crystal & method & remark & Gibbs adsorption energy within the harmonic approximation at 200 °C and 10 Pa [eV] & Gibbs adsorption energy within the harmonic approximation at 300 °C and 10 Pa [eV] & Gibbs adsorption energy within the harmonic approximation at 400 °C and 10 Pa [eV] \\
\hline
Al(CH3)2F adsorbed on the Mo(321) surface & r2SCAN+rVV10//rev-vdW-DF2 & the same calculation in rev-vdW-DF2 missed its lab check on binding energies & -1.42 & -1.13 & -0.84 \\
Ru(EtCp)2 adsorbed on Ru(0001) & optB88-vdW//rev-vdW-DF2 & the same calculation in rev-vdW-DF2 missed its lab check on binding energies & -0.15 & 0.13 & 0.41 \\
SiBr4 on the Si-terminated (021) facet of TiSi2 in the C49 structure (axis convention a < c < b) & r2SCAN+rVV10//rev-vdW-DF2 & the same calculation in rev-vdW-DF2 missed its lab check on binding energies & 0.83 & 1.08 & 1.33 \\